formula & space group & system & method & remark & result \\
\hline
diffusion of the Sc self-interstitial in bulk Al3Sc & - & - & rev-vdW-DF2 & the same calculation in r2SCAN missed its lab check; the defect's lowest form includes an antisite, and might come apart; a path might leave an antisite behind & migration barrier 0.80 eV \\
AlAs & F-43m & Ge on As's site at the intrinsic stacking fault on (111), charge -1 & r²SCAN & - & Bader charge of Ge (on the site nearest the fault plane) -2.38 e; distance from Ge to its nearest atom (on the site nearest the fault plane) 2.415 Å; Bader charge of Ge (far from the fault) -2.38 e; distance from Ge to its nearest atom (far from the fault) 2.413 Å \\
amorphous In-Ga-Zn-O (In:Ga:Zn = 1:4:1) & - & H atom (neighbours Zn at 1.74 Å (which has 4 O), Zn at 1.76 Å (4 O); nearest O at 2.28 and 2.42 Å) with the most spin in its sphere at interstitial H (charge 0; as H on metal; nearest metals Zn at 1.7 Å, Zn at 1.8 Å, Ga at 2.9 Å, Ga at 3.0 Å and In at 3.1 Å) & r²SCAN & a learned potential made the glass; the structure isn't a minimum in HSE06; this form is never the stable one in HSE06 & isotropic ¹H hyperfine coupling 767 MHz; principal ¹H hyperfine value (smallest in size) 765 MHz; principal ¹H hyperfine value (middle in size) 767 MHz; principal ¹H hyperfine value (largest in size) 768 MHz \\
gaseous RhH(SiHCl2)Cl(CO)2 & - & - & ωB97X-D3(BJ) & - & dipole moment 3.25 D \\
[Au(C₆H₅N₃)(H₂O)]+ in water & - & linear, singlet, ligand bound by 1 ring N, protonated at ring N; ligand, in any protonation state: benzotriazole & B3LYP-D4/C-PCM with 12 explicit outer waters & - & mean bond length from Au to the ligand's ring N 2.012 Å; mean bond length from Au to water 2.053 Å; number of hydrogen bonds donated to the outer waters 3; number of hydrogen bonds accepted from the outer waters 1 \\
clean Si₀.₅Ge₀.₅(100)-p(2×2) with buckled dimers & - & surface Ge atom (bonded to Si and Ge, and to Mo of the adsorbate; 0.5 Å below the adsorbate-free surface's top heavy atom) beside reacted MoO2Cl2 (split into ClMoO2 (on Ge and Si) and Cl (on Si)), surface coverage 0.82 nm⁻² & r2SCAN+rVV10 & one random arrangement of the alloy; other products may be lower & bond length Ge-Si 2.41 Å; bond length Ge-Ge 2.44 Å; bond length Ge-Mo (to the adsorbate) 2.45 Å \\
diamond-cubic germanium & - & complex formed by O in an interstitial position and a single vacancy, at the experimental lattice constants, -1 charge state, spin-1/2, near-Cs symmetry & DD-PBE0 on HSE06 geometries & probably depends on the cell's size; sensitive to the k-mesh & net spin on all the Ge atoms 0.97 electrons; net spin on all the O atoms 0.03 electrons \\
the gas-phase dissociative ionization e⁻ + MeOH → CH2OH + H⁺ + 2 e⁻ & - & parent molecule: methanol & r2SCAN-D4//ωB97X-D3(BJ) & - & thermochemical threshold energy at 0 K 17.46 eV \\
Si₄₄N₆₂H₂₆ model of a-SiN:H with 20% hydrogen content & - & one NH3 molecule, most stable site in a single supercell, center 2 Å from the nearest unperturbed host atom, shortest guest–host distance d(N–H) = 1.86 Å & PBE0-D3(BJ) on r2SCAN+rVV10 geometries & not checked against measurements; the glass is a bond-switching model; for the intact gas, which may also react with the glass & solution energy (from the free gas, negative if bound) -0.79 eV \\
ZnSe & F-43m & Frank partial of interstitial type, Burgers vector 1/3⟨111⟩, line along ⟨110⟩, fault plane (111), lowest core structure found, dipole array with cores 20 Å apart & r²SCAN & not checked against measurements & core energy (core radius b, mean of the Se and Zn cores) 0.764 eV/Å; line energy (core, elastic and stacking fault parts, mean of the Se and Zn cores) 0.911 eV/Å; prelogarithmic elastic factor 0.240 eV/Å; excess volume per unit length (mean of the Se and Zn cores) 0.9 Å³/Å \\
amorphous In-Ga-Zn-O (In:Ga:Zn = 3:1:2) & - & O atom (bonded to 3 In and 1 Zn at 2.07 to 2.30 Å), quenched structure 3, no defects & LAK on r2SCAN geometries & such values missed their lab check; a learned potential made the glass; the sign means little, as η is near 1 & quadrupole coupling C_Q of ¹⁷O -2.18 MHz \\
EtNH2 adsorbed on bare C54-TiSi2(001) & - & coverage 0.64 per nm², intact & r2SCAN+rVV10 & not checked against measurements; the thin slab distorts; the surface is metastable, as it has a lower form & adsorption energy (negative if bound) -1.55 eV \\